Calculated properties

Q: What does ωB97X-D3(BJ) give for the pre-reaction complex of the gas-phase protolysis IrF$_6$ + HI → IrF$_5$I + HF (quartet PES)?
A: The Ir–F distance (bond broken in the reaction) is 1.96 Å, the Ir–F Mayer BO (bond cleaved in the reaction) is 0.53, the H–I distance (bond broken in the reaction) is 1.62 Å, the H–I Mayer BO (bond cleaved in the reaction) is 0.96, the r_Ir–I (bond formed during the reaction) is 3.58 Å and the Ir-I MBO (bond formed on reaction) is 0.04.

Q: What does ωB97X-D3(BJ) give for the ligand-exchange pathway from IrF$_6$ + AlI$_3$ to IrF$_5$I + AlFI$_2$ in the gas phase?
A: The bond length r(Ir–F) (reactant 1, reacting bond) is 1.83 Å, the Ir–F Mayer bond order in the first reactant (reacting bond) is 0.96, the q(Ir) (Hirshfeld, reactant 1) is 0.87 e, the R_Al–I (reacting bond in reactant 2) is 2.43 Å, the Mayer bond order (MBO) of the reactive Al–I bond in the second reactant is 1.29 and the Hirshfeld charge at the Al center of the second reactant is 0.35 e.

Task: estimate the ωB97X-D3(BJ) result for the transition state of the gas-phase ligand exchange IrF6 + SiH3N(CH3)2 → Ir(N(CH3)2)F5 + SiH3F (doublet path).
Answer: interatomic distance R(Ir-F) of the cleaving bond 2.09 Å, order of the breaking iridium-fluorine bond from Mayer analysis 0.41, interatomic distance R(Si-N) of the cleaving bond 1.99 Å, order of the breaking silicon-nitrogen bond from Mayer analysis 0.62, interatomic distance R(Ir-N) of the incipient bond 2.13 Å and Mayer bond order (MBO) of the Ir–N bond being formed 0.73

Q: What does ωB97X-D3(BJ) give for the gas-phase insertion pathway from IrF$_6$ + SiCl$_2$ to Ir(SiCl$_2$F)F$_5$ (remark: a species has a lower, rearranged form)?
A: The Ir···F distance for the cleaved bond in the product is 3.19 Å, the Mayer bond order of the broken Ir-F bond in the product is 0.02, the new Ir–Si bond length in the product is 2.46 Å, the Ir-Si Mayer BO (bond formed, product) is 0.75, the new Si–F bond length in the product is 1.58 Å and the Si-F Mayer BO (bond formed, product) is 1.20.